zinc-blende gallium monoarsenide, defect pair of H at an interstitial site and a Si-for-As substitution, charge 0, nearly C3v symmetry, local vibrational mode: the 5th highest of 6, a bend or wag of H across its bonds to Si and Ga by r2SCAN → angle of the mode eigenvector to a ⟨110⟩ axis at the defect's hydrogen atom 2 °
c-diindium trioxide, defect pair of a Si-for-In substitution and a N-for-O substitution, charge 0, C1 symmetry, local vibrational mode: the 3rd highest of 7 found about its light atoms by r2SCAN (remark: the structure may be metastable in r2SCAN) → angle of the mode eigenvector to a ⟨110⟩ axis at the defect's silicon atom 15 °